Simulation summary

| Formula | Symmetry | Functional | Formation enthalpy [eV atom⁻¹] |
|---|---|---|---|
| ZnBa2S2F2 | #115 | HSE06 | -2.6 |